First-principles data

Formula; System; Method; Remark; Result
adsorbed O atom on Rh(211); -; RPBE//rev-vdW-DF2; the same calculation in rev-vdW-DF2 missed its lab check; formation energy relative to H2O(g) and H2(g) 0.37 eV
Ni(CH3N(CH3)CHCH(CH3)O) adsorbed on Ni/Si-terminated NiSi(111); -; r2SCAN+rVV10//rev-vdW-DF2; the same calculation in rev-vdW-DF2 missed its lab check; formation energy relative to Ni(s), CH4(g), H2O(g), NH3(g) and H2(g) 2.68 eV
interstitial fluorine in amorphous InGaZnO4; fluoride when the charge is -1, F bridging Zn, Zn and In at 2.03, 2.06 and 2.23 Å respectively, Fermi level at the CB minimum, μ_F taken from ½F2; HISS; "a learned potential made the glass; not checked against measurements; one site in one model"; charged-state formation energy (q = -1) -4.30 eV
an interstitial O2 molecule in amorphous In-Zn oxide (In:Zn = 1:3); at a site beside a void where it rests at charge 0 as a triplet O2 molecule, with O bonded to no metal, and O bonded to no metal, Fermi level at the conduction band minimum, against O2 gas; r2SCAN meta-GGA; "a learned potential made the glass; not checked against measurements, and a related check on crystals missed; without dispersion; one site in one model"; charged-state formation energy (q = 0) 0.84 eV